{"formula": "the gas-phase dissociative ionization e⁻ + W(NtBu)2(NMe2)2 → W(NtBu)2(NMe2) + NMe2⁺ (rearranged) + 2 e⁻", "xc": "ωB97M-V//ωB97X-D3(BJ)", "remark": "not checked against measurements", "thermochemical onset at 0 K [eV]": 9.38}
{"formula": "gas-phase dissociative ionization e⁻ + P(NHMe)3 → P(NHMe)2⁺ + NHMe + 2 e⁻", "xc": "ωB97M-V//ωB97X-D3(BJ)", "remark": "not checked against measurements", "thermochemical onset at 0 K [eV]": 8.76}
{"formula": "the gas-phase dissociative electron attachment e⁻ + BH2(NiPr2) → BH(NiPr2)⁻ + H", "xc": "B2GP-PLYP-D3(BJ)//ωB97X-D3(BJ)", "remark": "not checked against measurements", "thermochemical onset at 0 K [eV]": 4.56}
{"formula": "gas-phase ion-pair formation e⁻ + FeCpEt(CO)2 → FeCpEt(CO)⁻ (rearranged) + CO⁺ + e⁻", "xc": "B2GP-PLYP-D3(BJ)//ωB97X-D3(BJ)", "remark": "not checked against measurements; the double hybrid and the other functionals disagree; spin-contaminated", "thermochemical onset at 0 K [eV]": 15.64}
{"formula": "gas-phase dissociative electron attachment e⁻ + SbCl2(NEtMe) → SbCl2⁻ + NEtMe", "xc": "PBE0-D3(BJ)//ωB97X-D3(BJ)", "remark": "not checked against measurements; a ground state's spin is unsure", "thermochemical onset at 0 K [eV]": 0.49}
{"formula": "the gas-phase ion-pair formation e⁻ + AsH2(NiPr2) → AsH(NiPr2)⁺ + H⁻ + e⁻", "xc": "r²SCAN-D4//ωB97X-D3(BJ)", "remark": "not checked against measurements", "thermochemical onset at 0 K [eV]": 8.43}
{"formula": "gas-phase dissociative electron attachment e⁻ + MoO2(NH2)(iPr-amd) → MoO2(iPr-amd)⁻ + NH2", "case": "iPr-amd: N,N'-diisopropylacetamidinato", "xc": "r²SCAN-D4//ωB97X-D3(BJ)", "remark": "not checked against measurements", "thermochemical onset at 0 K [eV]": 1.82}
{"formula": "gas-phase dissociative electron attachment e⁻ + Hf(SiCl3)(NMe2)3 → Hf(SiCl3)(NMe2)2⁻ + NMe2", "xc": "B2GP-PLYP-D3(BJ)//ωB97X-D3(BJ)", "remark": "not checked against measurements; a ground state's spin is unsure", "thermochemical onset at 0 K [eV]": 3.65}